First-principles data

Formula  Space group  Functional  Remark  Highest phonon wavenumber at q = 0 (without LO–TO splitting) [1/cm]
BSi2As  I-42d  PBEsol  without LO-TO splitting  747